Calculated properties

Calculations on a (001)-oriented surface of Sc6SeTe2 (space group No. 12) with r2SCAN+rVV10 yield a surface energy γ of 1.04 J/m².

With r2SCAN+rVV10, we obtain for a (001)-oriented surface of ordered CdSnSb0.5P1.5 (space group No. 5) (remark: may be polar) a surface energy γ of 0.75 J/m².

Calculations on a (21-31)-oriented surface of CN2Ta6 (space group No. 162) with DFT (r2SCAN) yield a surface energy γ of 3.00 J/m².

With DFT (r2SCAN), we obtain for a (100)-oriented surface of ordered AgIn0.5Ga0.5Te2 (space group No. 82) (remark: perhaps lowered by a distortion) a surface energy γ of 0.50 J/m².